Simulation summary

crystal  space group  functional  shear modulus [GPa]  modulus of elasticity in tension [GPa]
MgGeO2(OH)2  Pm  r2SCAN+rVV10  106  257
ScTaC2  R-3m  GGA-PBE  175.3  420
Ba2Sc2O5  I4122  r²SCAN  53.2  138
Sc2CuAl3  R-3m  r²SCAN  71  172